Computed values

[r2SCAN] Pd₃IrCa₂Ge₄ (#115): bandwidth of hyperbolic dispersion = 0.00 eV, ⟨ε2^inter⟩ (800–2500 nm) = 36
[r2SCAN] VTaB₂ (#38): bandwidth of hyperbolic dispersion = 0.00 eV, ⟨ε2^inter⟩ (800–2500 nm) = 42
[r2SCAN] RbO₄ (#64): bandwidth of hyperbolic dispersion = 0.73 eV, ⟨ε2^inter⟩ (800–2500 nm) = 0.78
[r2SCAN] LaCuZn3 (P63/mmc): bandwidth of hyperbolic dispersion = 0.00 eV, ⟨ε2^inter⟩ (800–2500 nm) = 44
[r2SCAN] La2Au3Zn2 (Cmcm): bandwidth of hyperbolic dispersion = 0.00 eV, ⟨ε2^inter⟩ (800–2500 nm) = 50
[r2SCAN] YAuGa6 (P4/mmm): bandwidth of hyperbolic dispersion = 0.00 eV, ⟨ε2^inter⟩ (800–2500 nm) = 61
[r2SCAN] Al₃CuIrNiZr₃ (#174): bandwidth of hyperbolic dispersion = 0.31 eV, ⟨ε2^inter⟩ (800–2500 nm) = 34
[r²SCAN+rVV10] InAu₂GeTe₄ (#82): bandwidth of hyperbolic dispersion = 0.09 eV, ⟨ε2^inter⟩ (800–2500 nm) = 6.7
[r2SCAN] Sc4Ag3Zn (P4/mmm): bandwidth of hyperbolic dispersion = 0.00 eV, ⟨ε2^inter⟩ (800–2500 nm) = 21
[r²SCAN+rVV10] La₄P₂TeSe (#10): bandwidth of hyperbolic dispersion = 0.00 eV, ⟨ε2^inter⟩ (800–2500 nm) = 4.9
[r²SCAN+rVV10] CuBa₂AsP (#59): bandwidth of hyperbolic dispersion = 0.39 eV, ⟨ε2^inter⟩ (800–2500 nm) = 5.9
[r2SCAN] Cd₄ZrMg₃ (#123): bandwidth of hyperbolic dispersion = 0.00 eV, ⟨ε2^inter⟩ (800–2500 nm) = 35
[r2SCAN] La2YAu (Imm2): bandwidth of hyperbolic dispersion = 0.00 eV, ⟨ε2^inter⟩ (800–2500 nm) = 43
[r2SCAN] Ti8RhCu3 (P4/mmm): bandwidth of hyperbolic dispersion = 0.00 eV, ⟨ε2^inter⟩ (800–2500 nm) = 43
[r2SCAN] Al₃IrMg₂ (#166): bandwidth of hyperbolic dispersion = 0.00 eV, ⟨ε2^inter⟩ (800–2500 nm) = 32
[r2SCAN] Ga₂Ni₃ (#166): bandwidth of hyperbolic dispersion = 0.00 eV, ⟨ε2^inter⟩ (800–2500 nm) = 33
[r²SCAN+rVV10] La₈AsP₃Se₄ (#166): bandwidth of hyperbolic dispersion = 0.00 eV, ⟨ε2^inter⟩ (800–2500 nm) = 2.3
[r2SCAN] Sr2Pd3ZnGa4 (P-4m2): bandwidth of hyperbolic dispersion = 0.00 eV, ⟨ε2^inter⟩ (800–2500 nm) = 40
[r2SCAN] In₄PtPdY₂ (#38): bandwidth of hyperbolic dispersion = 0.00 eV, ⟨ε2^inter⟩ (800–2500 nm) = 29
[r2SCAN] Ni₂Ca₂Ge (#43): bandwidth of hyperbolic dispersion = 0.00 eV, ⟨ε2^inter⟩ (800–2500 nm) = 36
[r2SCAN] CuRuY (#63): bandwidth of hyperbolic dispersion = 0.00 eV, ⟨ε2^inter⟩ (800–2500 nm) = 36
[r2SCAN] AlZnPd₂ (#123): bandwidth of hyperbolic dispersion = 0.00 eV, ⟨ε2^inter⟩ (800–2500 nm) = 14
[r2SCAN] Zn₃Ni₂Y₂ (#12): bandwidth of hyperbolic dispersion = 0.00 eV, ⟨ε2^inter⟩ (800–2500 nm) = 41
[r2SCAN] Ga₄AuPt₃Ca₂ (#115): bandwidth of hyperbolic dispersion = 0.00 eV, ⟨ε2^inter⟩ (800–2500 nm) = 49